Computed values

crystal, space group, case, functional, remark, E_form [eV], measured
BiIn3O6, R3, "neutral In vacancy (site 3 of 3), 30-atom cell, from the pure elements", PBE+D3(BJ), doubtful: it includes the strain energy of another functional's geometry, 5.8, -
Sn2CSi5, "Cmm2, orthorhombic", "neutral vacant tin site, supercell size: 32 atoms, reference: pure elements", r²SCAN, doubtful: it includes the strain energy of another functional's geometry, 1.4, -
MoGeSi, "I4mm, tetragonal", "neutral antisite molybdenum on the silicon sublattice, supercell size: 27 atoms, reference: pure elements", PBE, -, 3.1, -
GaAlNAs, R3m, "neutral Ga vacancy, 28-atom cell, from the pure elements", PBEsol, -, 1.1, -
TiSiC2, P3m1, "neutral Ti-on-Si antisite (site 1 of 2), 32-atom cell, from the pure elements", SevenNet-0 (machine-learned potential), -, 0.3, -
BaTiO3, Amm2, "neutral Ba vacancy, under +2.4% of biaxial strain in the (001) plane, 30-atom cell, from the pure elements", RPBE, doubtful: it includes the strain energy of another functional's geometry, 8.3, -
ZrSnS2Se2, "Pm, monoclinic", "neutral antisite tin on the selenium sublattice (next to 2 Sn and 1 Zr), supercell size: 24 atoms, reference: pure elements", SevenNet-l3i5 (machine-learned potential), doubtful: it includes the strain energy of another functional's geometry, 0.7, -
CuInS2 (copper indium disulfide), "P6_3/mmc, hexagonal", "neutral indium interstitial, supercell size: 32 atoms, reference: pure elements", WC, doubtful: it includes the strain energy of another functional's geometry, 0.1, -
LaPd2As2, I4/mmm, "neutral Pd-on-La antisite, 25-atom cell, from the pure elements", PET-MAD-S 1.6 (machine-learned potential), -, 4.3, -
ordered In0.375Ga0.625As, "Amm2, orthorhombic", "neutral vacant gallium site (site 1 of 3), supercell size: 32 atoms, reference: pure elements", PBEsol, doubtful: it includes the strain energy of another functional's geometry, 2.7, -
MgZnSn2O6, "R3, rhombohedral", "neutral vacant zinc site, supercell size: 40 atoms, reference: pure elements", LDA, -, 6.8, -
Ti4PdPt3Ge4, "P-43m, cubic", "neutral vacant platinum site, supercell size: 24 atoms, reference: pure elements", PBEsol, -, 3.2, -
CdZn2S2Se, "P3m1, trigonal", "neutral oxygen in an interstitial position, supercell size: 24 atoms, reference: pure elements", PBEsol, -, -0.3, -
SrGa2 (strontium digallide), "P6/mmm, hexagonal", "neutral vacant strontium site, supercell of 24 atoms, under strontium-rich conditions", PBE, doubtful: it includes the strain energy of another functional's geometry, 3.2, -
Ti3Se4Te2, "P-3m1, trigonal", "neutral vacant titanium site (next to 6 Te), supercell size: 36 atoms, reference: pure elements", r²SCAN+D3(BJ)-ATM, doubtful: it includes the strain energy of another functional's geometry, 3.7, -
Si, R-3m, "neutral Si interstitial, under +1% of biaxial strain in the (111) plane, 32-atom cell, from the pure elements", PBEsol, -, 3.2, -
face-centered cubic aluminium, -, "neutral monovacancy, supercell size: 27 atoms, reference: pure elements", PBE, doubtful, 0.6, Al (Fm-3m): vacancy formation energy 0.69 eV (accepted value)
Li4AlTaO6, "Amm2, orthorhombic", "neutral vacant lithium site (5-fold site), supercell size: 36 atoms, reference: pure elements", PBE, doubtful: it includes the strain energy of another functional's geometry, 4.6, -
GeSi2N4, Pm, "neutral Ge interstitial, 42-atom cell, from the pure elements", PBE+D3(BJ), doubtful: it includes the strain energy of another functional's geometry, 4.9, -
ordered Ta0.4Nb0.6P, "P-6m2, hexagonal", "neutral vacant phosphorus site (site 2 of 3), supercell size: 30 atoms, reference: pure elements", r²SCAN+rVV10, doubtful: it includes the strain energy of another functional's geometry, 4.0, -
TiSnSe4, "P3m1, trigonal", "neutral vacant tin site, supercell size: 24 atoms, reference: pure elements", optB88-vdW, doubtful: it includes the strain energy of another functional's geometry, 2.1, -
Mo3CrN4, P-6m2, "neutral H interstitial, 32-atom cell, from the pure elements", r²SCAN, -, 1.6, -
WMoS2Se2, "P3m1, trigonal", "neutral vacant sulfur site (site 4 of 4), supercell size: 36 atoms, reference: pure elements", PBE+D3(BJ), -, 3.6, -
Sc3InN4, I4/mmm, "neutral In-on-Sc antisite (site 2 of 2), 32-atom cell, from the pure elements", SevenNet-0 (machine-learned potential), -, 4.6, -
2H-molybdenum(IV) telluride, -, "neutral vacant molybdenum site, Mo-rich chemical potentials, 24 atoms per supercell, biaxial ε_∥ = +1% in (0001)", r²SCAN+rVV10, doubtful: it includes the strain energy of another functional's geometry, 3.3, -
LaYAl2O6, "R32, rhombohedral", "neutral antisite yttrium on the lanthanum sublattice, supercell size: 40 atoms, reference: pure elements", PBEsol, -, 0.0, -
In5AlSb6, Pm, "neutral Li interstitial, 24-atom cell, from the pure elements", LDA, doubtful, -0.3, -
cubic dimagnesium germanide, -, "neutral vacant germanium site, supercell of 24 atoms, under magnesium-rich conditions", PET-OMat-S (machine-learned potential), -, 1.4, -
MoTaS2Se2, P-6m2, "neutral Ta-on-Mo antisite, 24-atom cell, from the pure elements", PBE+D3(BJ), -, -0.2, -
NiCuAl, "P3m1, trigonal", "neutral antisite nickel on the copper sublattice, supercell size: 27 atoms, reference: pure elements", PET-OMat-S (machine-learned potential), -, -0.3, -
CaMgSi (calcium magnesium silicide), "Pnma, orthorhombic", "neutral antisite magnesium on the calcium sublattice, supercell size: 24 atoms, reference: pure elements", optB88-vdW, doubtful: it includes the strain energy of another functional's geometry, 1.2, -
rock-salt lead monosulfide, -, "neutral vacant sulfur site, supercell of 32 atoms, under sulfur-rich conditions", LDA, doubtful: it includes the strain energy of another functional's geometry, 2.8, -